monoclinic GaAl3P3As [Pm]; DFT (r2SCAN); bulk modulus: 86 GPa
monoclinic H4SnP2F2 [C2/m]; HSE06+D3(BJ) (remark: doubtful: the cell is unstable against strain in DFT); bulk modulus: 21 GPa
La2Au2S5O [P1]; DFT-PBEsol; bulk modulus: 63 GPa
triclinic MgHgSi2As3P [P1]; DFT-PBEsol; bulk modulus: 68 GPa
Ca6SnO8 [Fm-3m]; PET-OMAD-S (machine-learned potential); bulk modulus: 104 GPa
ZrNi2Cu [P4/mmm]; MACE-MPA-0 (machine-learned potential); bulk modulus: 149 GPa
hexagonal SrPt3Sn2 [P6/mmm]; PET-MAD-S 1.6 (machine-learned potential); bulk modulus: 118 GPa
cubic Ni4In5Sn3 [P-43m]; hybrid DFT (HSE06); bulk modulus: 95 GPa